Compound  Space group  Theory  Energy of formation [eV per atom]
orthorhombic AcGaGe  Imma  DFT (PBEsol)  -0.71